Computed values

MgPt2In in I4/mmm, (100) surface, 4.2 Å film by r²SCAN+rVV10 => surface energy γ 1.51 J m⁻²
HfTi2Sb in Cmcm, (110) surface, 7.6 Å film by r²SCAN+D3(BJ)-ATM => surface energy γ 2.30 J m⁻²
trirutile Ta2ZnO6, (100)-oriented surface, 9.5 Å thick layer by r2SCAN => surface energy γ 1.11 J m⁻²
Cr3N in P6322, (11-20) surface, 4.6 Å film by r2SCAN => surface energy γ 2.74 J m⁻²
BiLuSr2O6 in P2_1/c, no. 14, (010)-oriented surface, 8.9 Å thick layer by MACE-MPA-0 (machine-learned potential) => surface energy γ 1.03 J m⁻²
SnCdO2 in P2_1/m, no. 11, (110)-oriented surface, 8.3 Å thick layer by WC (remark: doubtful: it includes the strain energy of another functional's geometry) => surface energy γ 0.40 J m⁻²
SnRu in Pm-3m, no. 221, (110)-oriented surface, 13.6 Å thick layer by PBEsol => surface energy γ 1.19 J m⁻²
YGe in Pnma, no. 62, (100)-oriented surface, 11.8 Å thick layer by HSEsol (remark: doubtful: it includes the strain energy of another functional's geometry) => surface energy γ 1.74 J m⁻²
PtCa2O4 in Pbam, no. 55, (100)-oriented surface, 14.3 Å thick layer by vdW-DF-C09 (remark: doubtful: it includes the strain energy of another functional's geometry) => surface energy γ 2.27 J m⁻²
Mo3N2 in R-3c, no. 167, (10-11)-oriented surface, 4.2 Å thick layer by BEEF-vdW (remark: doubtful: it includes the strain energy of another functional's geometry) => surface energy γ 1.95 J m⁻²
Cu2SrAs2 in P4/nmm, no. 129, (100)-oriented surface, 6.4 Å thick layer by r²SCAN+SOC (remark: doubtful: it includes the strain energy of another functional's geometry) => surface energy γ 0.77 J m⁻²
ZnNa2PH in P2_1/m, no. 11, (010)-oriented surface, 9.9 Å thick layer by vdW-DF3-opt1 (remark: doubtful: it includes the strain energy of another functional's geometry) => surface energy γ 0.61 J m⁻²
Y2Sb in Pnma, no. 62, (110)-oriented surface, 7.6 Å thick layer by SevenNet-l3i5 (machine-learned potential) => surface energy γ 0.72 J m⁻²
SnGaPd2Sr in P4/nmm, no. 129, (100)-oriented surface, 6.9 Å thick layer by LDA (remark: doubtful: it includes the strain energy of another functional's geometry) => surface energy γ 1.13 J m⁻²
HgCuAgSiS4 in I-4, no. 82, (100)-oriented surface, 13.8 Å thick layer by PET-MAD-S 1.6 (machine-learned potential) => surface energy γ 0.66 J m⁻²
In3Pd2Ca2 in C2/m, no. 12, (001)-oriented surface, 13.6 Å thick layer by r²SCAN+D3(BJ)-ATM => surface energy γ 1.25 J m⁻²